DFT results

## Ni7O8 (Fm-3m)
HSE06 results
computed least direct gap: 3.00 eV
density: 6.29 g/cm³
energy above competing phases: 15 meV/atom